With r2SCAN, we obtain for MoSi2-type Au2Al [I4/mmm] a V/N of 16 Å3/atom.
Calculations on brannerite-type ZnV2O6 [C2/m] (-2.4% uniaxial strain along [010]) with r2SCAN (remark: doubtful) yield an electron band mass of 1.70 mₑ.